Compound & Symmetry & System & Functional & Cubic forces at classical thermal displacements percent of harmonic & Four phonon percent of heat carrying phonons scattering & Tunnelling percent of conductivity \\
\hline
monoclinic Ta₂Te₃ & No. 12 & T = 600 K & r2SCAN+rVV10 & 23 & 6 & 4 \\
rhombohedral Ho₃ScO₆ & No. 148 & T = 600 K & DFT (r2SCAN) & 20 & 5 & 9 \\
monoclinic Sc₄N₂S₃ & No. 12 & T = 600 K & DFT (r2SCAN) & 21 & 16 & 7 \\
hexagonal BaAl(BO₃)F₂ & No. 190 & T = 300 K & DFT (r2SCAN) & 14 & 13 & 7 \\
rhombohedral NiPt(BO₃)₂ & No. 148 & T = 300 K & r2SCAN+U & 12 & 3 & 1 \\
orthorhombic Hf₂N₂S & No. 71 & T = 300 K & DFT (r2SCAN) & 13 & 10 & 1 \\
rhombohedral LuBiO₂ & No. 166 & T = 300 K & DFT (r2SCAN) & 19 & 12 & 2 \\